Simulation summary

Q: What does HSE06+D3 give for SeOCl2 in Pca2_1, #29?
A: The theoretical density is 2.654 g/cc, the nearest-neighbor distance averaged over all atoms is 1.901 Å, the lattice parameter a is 7.134 Å, the unit cell dimension b is 9.120 Å, the unit-cell parameter c is 6.381 Å and the Cl-site bond distance averaged over the first neighbor shell is 2.193 Å.